Computed values

magnesium monoxide (Fm$\bar{3}$m), vacancy-assisted diffusion of substitutional Ga on Mg sites, path: the lowest for long-range travel, charge -1 | r2SCAN meta-GGA (remark: a rival form or path lies close; not checked against measurements) | lowest eigenvalue of the saddle-point elastic dipole tensor relative to the orientation-averaged ground state (positive for lattice expansion) -2.5 eV | intermediate principal value of the saddle-point elastic dipole tensor relative to the orientation-averaged ground state (positive = expansive) 0.2 eV | largest principal value of the saddle-point elastic dipole tensor relative to the orientationally averaged ground-state dipole tensor (positive for lattice expansion) 14.8 eV